compound; space group; theory; vibrational free energy (50 K) [meV/atom]; vibrational free energy (100 K) [meV/atom]; vibrational free energy (200 K) [meV/atom]; vibrational free energy (298 K) [meV/atom]; vibrational free energy (600 K) [meV/atom]; vibrational free energy (1000 K) [meV/atom]
GdFeO3; Pnma; r2SCAN+U; 59; 58; 48; 31; -61; -239
PdNi₃Si₄; No. 11; DFT (r2SCAN); 46; 44; 32; 11; -94; -291
VAlInF₆; No. 149; r2SCAN+U; 53; 50; 36; 13; -94; -294
Ta₃GdO₉; No. 12; DFT (r2SCAN); 68; 67; 58; 41; -45; -214